Simulation summary

- ordered Sr0.75Ca0.25F2 (I4/mmm, no. 139), neutral F self-interstitial, periodic cell with 48 atoms: PBEsol total magnetization of the cell 1 μB, maximum atom-resolved spin moment 0.390 μB